Simulation summary

Hg2Zn2S3Se [R3m] by DFT-r2SCAN -> density 6.249 g/cc, avg. NN distance rNN 2.438 Å, a-axis length 4.032 Å, unit-cell parameter c 40.04 Å, ⟨dNN⟩ (Hg site, 4-fold coordination) 2.539 Å
TaWSe2Te2 [No. 156] by r²SCAN+rVV10 -> density 9.019 g/cc, avg. NN distance rNN 2.631 Å, a-axis length 3.493 Å, unit-cell parameter c 13.56 Å, ⟨dNN⟩ (Ta site, 6-fold coordination) 2.679 Å
In5P2As2Sb [Imm2] by DFT-r2SCAN -> density 5.269 g/cc, avg. NN distance rNN 2.631 Å, a-axis length 4.335 Å, b lattice parameter 4.335 Å, unit-cell parameter c 30.44 Å, ⟨dNN⟩ (In site, 4-fold coordination) 2.650 Å
Al2STe2 [No. 44] by DFT-r2SCAN -> density 3.821 g/cc, avg. NN distance rNN 2.379 Å, a-axis length 4.148 Å, b lattice parameter 12.06 Å, unit-cell parameter c 5.925 Å, mean distance between the Al site and its first-shell neighbors 2.199 Å
AlNiP [No. 194] by DFT-r2SCAN -> density 4.774 g/cc, avg. NN distance rNN 2.328 Å, a-axis length 3.674 Å, unit-cell parameter c 6.939 Å, ⟨dNN⟩ (Al site, 12-fold coordination) 2.740 Å
RbO [No. 64] by DFT-r2SCAN -> density 3.824 g/cc, avg. NN distance rNN 2.158 Å, a-axis length 7.074 Å, b lattice parameter 7.300 Å, unit-cell parameter c 6.826 Å, average distance between Rb and its 6 nearest neighbours 2.840 Å [measured: RbO (Immm): density = 3.8 g/cm³]
ZrVRu2 [No. 123] by DFT-PBEsol -> density 9.512 g/cc, avg. NN distance rNN 2.634 Å, a-axis length 3.018 Å, unit-cell parameter c 6.597 Å, ⟨dNN⟩ (V site, 8-fold coordination) 2.565 Å
NaAlSiSe4 [No. 82] by DFT-HSE06 -> density 3.520 g/cc, avg. NN distance rNN 2.389 Å, a-axis length 6.395 Å, unit-cell parameter c 9.089 Å, ⟨dNN⟩ (Na site, 4-fold coordination) 2.924 Å
Pb6ZnTe7 [No. 139] by DFT-HSE06 -> density 7.820 g/cc, avg. NN distance rNN 3.061 Å, a-axis length 4.578 Å, unit-cell parameter c 44.62 Å, ⟨dNN⟩ (Zn site, 6-fold coordination) 3.083 Å
B5N3As2 [Amm2] by DFT-r2SCAN -> density 3.744 g/cc, avg. NN distance rNN 1.607 Å, a-axis length 3.445 Å, b lattice parameter 2.676 Å, unit-cell parameter c 23.66 Å, average distance between As and its 4 nearest neighbours 2.056 Å
InGa2AlAsSb3 [No. 8] by DFT-r2SCAN -> density 5.196 g/cc, avg. NN distance rNN 2.581 Å, a-axis length 14.36 Å, b lattice parameter 4.342 Å, unit-cell parameter c 7.504 Å, conventional unit cell angle β 99.87 degrees
Rh2ZnAl [Fm-3m] by DFT-r2SCAN -> density 9.371 g/cc, avg. NN distance rNN 2.579 Å, a-axis length 5.957 Å, ⟨dNN⟩ (Rh site, 8-fold coordination) 2.579 Å
Ti4NiAu [P4/mmm] by DFT-r2SCAN -> density 7.875 g/cc, avg. NN distance rNN 2.711 Å, a-axis length 2.995 Å, unit-cell parameter c 10.51 Å, ⟨dNN⟩ (Au site, 12-fold coordination) 2.898 Å
Pt9Al2Sn [No. 164] by DFT-PBEsol -> density 17.73 g/cc, avg. NN distance rNN 2.738 Å, a-axis length 5.546 Å, unit-cell parameter c 6.783 Å, ⟨dNN⟩ (Sn site, 12-fold coordination) 2.794 Å
Te3Se5O18 [R3] by r²SCAN+D3(BJ) -> density 5.296 g/cc, avg. NN distance rNN 1.785 Å, a-axis length 9.057 Å, unit-cell parameter c 14.11 Å, average distance between Te and its 4 nearest neighbours 1.995 Å, average distance between Se and its 4 nearest neighbours 1.828 Å
BaCaLa2Cu [No. 123] by DFT-r2SCAN -> density 4.342 g/cc, avg. NN distance rNN 3.153 Å, a-axis length 5.814 Å, unit-cell parameter c 5.870 Å, ⟨dNN⟩ (Cu site, 6-fold coordination) 2.916 Å
ZnGeTeO6 [No. 149] by DFT-r2SCAN -> density 6.189 g/cc, avg. NN distance rNN 1.929 Å, a-axis length 4.981 Å, unit-cell parameter c 4.516 Å, ⟨dNN⟩ (Zn site, 6-fold coordination) 2.157 Å
HfSi3CGe3 [No. 25] by DFT-r2SCAN -> density 5.236 g/cc, avg. NN distance rNN 2.182 Å, a-axis length 3.875 Å, b lattice parameter 7.306 Å, unit-cell parameter c 5.518 Å, ⟨dNN⟩ (Hf site, 4-fold coordination) 2.421 Å
Sr2PtRh3 [R-3m] by DFT-r2SCAN -> density 9.820 g/cc, avg. NN distance rNN 2.880 Å, a-axis length 5.439 Å, unit-cell parameter c 13.45 Å, ⟨dNN⟩ (Rh site, 6-fold coordination) 2.725 Å
Mn2Fe7 [No. 162] by DFT-r2SCAN (remark: not the ground state; doubtful) -> density 9.210 g/cc, avg. NN distance rNN 2.416 Å, a-axis length 4.194 Å, unit-cell parameter c 5.927 Å
Cd2AlPN4 [No. 31] by DFT-r2SCAN -> density 5.835 g/cc, avg. NN distance rNN 1.828 Å, a-axis length 6.124 Å, b lattice parameter 5.931 Å, unit-cell parameter c 5.309 Å, ⟨dNN⟩ (Al site, 4-fold coordination) 1.900 Å
Rb2AuLiSe2 [No. 12] by DFT-r2SCAN -> density 4.228 g/cc, avg. NN distance rNN 2.758 Å, a-axis length 15.85 Å, b lattice parameter 5.076 Å, unit-cell parameter c 5.203 Å, conventional unit cell angle β 90.52 degrees
Se4I4Br3Cl [P1] by r²SCAN+D3(BJ) -> density 4.124 g/cc, avg. NN distance rNN 2.521 Å, a-axis length 7.978 Å, b lattice parameter 8.465 Å, unit-cell parameter c 8.523 Å, mean nearest-neighbour distance of Cl 2.790 Å
NaMg4PAs2 [No. 123] by DFT-r2SCAN -> density 2.658 g/cc, avg. NN distance rNN 2.734 Å, a-axis length 4.354 Å, unit-cell parameter c 9.918 Å, ⟨dNN⟩ (Na site, 20-fold coordination) 3.916 Å